Calculated properties

At the r²SCAN+U level, Co3Sb4O6F6 (space group R3) shows a calculated band gap Eg of 2.94 eV.
At the r²SCAN+rVV10 level, Li2Mn(NH2)N (space group P-421m) shows a calculated smallest direct band-gap energy Eg,dir of 1.31 eV.